ferroelectric orthorhombic hafnia, strontium incorporated on the hafnium sublattice (SrHf), charge -1, spin 1/2, about C1 symmetry
functional: PBEsol on HSE06 geometries
remark: this charge is never the stable one; the electron may be partly the host's own
total spin-up minus spin-down population of the Hf atoms: -0.01 electrons
total spin-up minus spin-down population of the O atoms: 0.99 electrons
total spin-up minus spin-down population of the Sr atoms: 0.02 electrons